Simulation summary

Q: What does GGA-PBEsol give for Sr2ZrPbO6 [#14]?
A: The atomic volume is 14.1 A^3/atom.

Task: estimate the SevenNet-0 (machine-learned potential) result for Mn2PdNi6 [#12].
Answer: atomic volume 11.8 A^3/atom